Simulation summary

Formula	Symmetry	System	Functional	Remark	Result
monoclinic C7H3F2N	P2_1/m	at a pressure of 3 GPa	HSE06+D3(BJ)	doubtful	hole mass (harmonic mean over directions) 2.215 m_e
orthorhombic PbTi2SnO6	Amm2	-	mBJ	doubtful	hole mass (harmonic mean over directions) 0.796 m_e
tetragonal ordered Cs0.5Na0.5Br	P4/nmm	lattice fixed to that of CsAgBr2	HSE	doubtful	hole mass (harmonic mean over directions) 1.175 m_e
NaAlSe2	I-42d	-1.6% uniaxial strain along [110]	SCAN+rVV10	-	hole mass (harmonic mean over directions) 0.641 m_e
SbGaO3	P4mm	-	rev-vdW-DF2	-	hole mass (harmonic mean over directions) 0.595 m_e
orthorhombic BaSrRhH5	Imm2	-1.2% axial strain in the [100] direction	EV93	doubtful	hole mass (harmonic mean over directions) 4.471 m_e
monoclinic Mg6Te5Se	C2/m	shear strain of +2.4% between the [001] and [010] directions	revTPSS	-	hole mass (harmonic mean over directions) 0.334 m_e
Au2InAsSe4	I-4	-	HSE	doubtful	hole mass (harmonic mean over directions) 2.162 m_e
triclinic C8H10N14O4	P-1	-1% isotropic strain within the (001) plane	rVV10	-	hole mass (harmonic mean over directions) 1.896 m_e; energy relative to the unstrained cell 0.223 meV/atom; mean in-plane stress, positive in tension -0.390 GPa
C10CdMn2O10	P-1	-	r2SCAN+rVV10	-	hole mass (harmonic mean over directions) 3.250 m_e
cubic Cd6TiO8	Fm-3m	at a pressure of 4 GPa	r²SCAN	-	hole mass (harmonic mean over directions) 0.857 m_e
rhombohedral Lu2S3	R-3m	+2% isotropic strain within the (0001) plane	rev-vdW-DF2	-	hole mass (harmonic mean over directions) 0.779 m_e; energy relative to the unstrained cell 7.004 meV/atom; mean in-plane stress, positive in tension 2.312 GPa
triclinic C8Br8O2Te2	P-1	-	r2SCAN+D3(BJ)	doubtful	hole mass (harmonic mean over directions) 2.206 m_e
triclinic ordered SrPb2O2Br0.5Cl1.5	P1	-	r2SCAN+rVV10	-	hole mass (harmonic mean over directions) 2.677 m_e
rhombohedral NaBiTi2O6	R3	-2.4% isotropic strain within the (0001) plane	GGA-PBEsol	-	hole mass (harmonic mean over directions) 2.118 m_e; energy relative to the unstrained cell 14.69 meV/atom; mean in-plane stress, positive in tension -8.440 GPa
tetragonal BaCuTeF	P4/nmm	-	DFT-LDA	-	hole mass (harmonic mean over directions) 0.469 m_e
monoclinic C6H5FN2S2	P2_1/c	-	DFT-LDA	doubtful	hole mass (harmonic mean over directions) 4.073 m_e
monoclinic Al4SiO8	C2/m	(001) biaxial strain, ε∥ = -3.6%, ε⊥ = 0	r²SCAN	-	hole mass (harmonic mean over directions) 4.343 m_e; energy relative to the unstrained cell 41.15 meV/atom; mean in-plane stress, positive in tension -19.34 GPa
Mg2LaZnAs3	P63/mmc	on the lattice of Mg2LaZnP3	GGA-PBEsol	doubtful: the gap is so narrow that the bands may be inverted	hole mass (harmonic mean over directions) 0.188 m_e
trigonal Sr3In3Ge2TaO14	P321	-	WC	doubtful	hole mass (harmonic mean over directions) 4.172 m_e
Hf3TiO8	P-4m2	on the lattice of Hf3ZrO8	r²SCAN	-	hole mass (harmonic mean over directions) 1.516 m_e
scheelite-type CaSeO4	-	lattice fixed to that of CaMoO4	AM05	doubtful	hole mass (harmonic mean over directions) 5.998 m_e
monoclinic In3Ga4P6As	Cm	(100) biaxial strain, ε∥ = -2.25%, ε⊥ = 0	r²SCAN	-	hole mass (harmonic mean over directions) 0.218 m_e; energy relative to the unstrained cell 14.41 meV/atom; mean in-plane stress, positive in tension -4.601 GPa
C18H12N4	P-1	at 1.5 GPa	SCC-DFTB+LJ (tight binding)	doubtful	hole mass (harmonic mean over directions) 2.187 m_e
trigonal In2AlPAs2	P3m1	at a pressure of 3 GPa	MS1	-	hole mass (harmonic mean over directions) 0.176 m_e
orthorhombic AlB3N4	Amm2	-	GGA-PBEsol	doubtful	hole mass (harmonic mean over directions) 1.508 m_e
trigonal ordered Ga0.5Al0.5P0.5As0.5	P3m1	(0001) biaxial strain, ε∥ = +3%, ε⊥ = 0	PBEsol+D3(BJ)	-	hole mass (harmonic mean over directions) 0.199 m_e; energy relative to the unstrained cell 22.75 meV/atom; mean in-plane stress, positive in tension 5.446 GPa
BaMnAs2O8	C2/m	-	r²SCAN	doubtful	hole mass (harmonic mean over directions) 2.791 m_e
MoW3S7Te	P3m1	-	r²SCAN	-	hole mass (harmonic mean over directions) 1.171 m_e
rhombohedral ordered Sc0.4Al0.4Ga0.2N	R-3m	-	GGA-PBEsol	-	hole mass (harmonic mean over directions) 0.657 m_e; shear modulus (Hill average) 144.0 GPa; Young's modulus (Hill average) 358.0 GPa; elastic constant C11 469.3 GPa; elastic constant C12 133.1 GPa
Ga2SiGeO6	P31m	at 6 GPa	GGA-PBEsol	-	hole mass (harmonic mean over directions) 0.941 m_e
monoclinic Y2Bi4O9	C2/m	-	r²SCAN	doubtful	hole mass (harmonic mean over directions) 2.567 m_e